[r2SCAN+SOC] In5P4As (space group R-3m, No. 166), (11-20) face, 7.7 Å slab: workfunction = 4.9 eV
[DFT-PBEsol] Ga6AsSb5 (space group R3, No. 146), point defect Al_Ga (site 4 of 4), site fraction 1/12: substitutional energy = 0.0 eV
[DFT-HSE06] AlCuY (space group P-62m, No. 189), point defect v_Cu[0] (next to 6 Al and 3 Y), 27-atom cell, μ_i = μ_i(pure element) (remark: doubtful: it includes the strain energy of another functional's geometry): formation enthalpy = 1.4 eV
[PBEsol+SOC] AuRbS2O8 (space group P-1, No. 2), point defect Au_i[0], cell size N_atoms = 36: total spin magnetic moment of the cell = 0.968 Bohr magnetons, maximum spin magnetic moment on a single atom = 0.462 Bohr magnetons, maximum absolute site-resolved orbital moment m_orb = 0.134 Bohr magnetons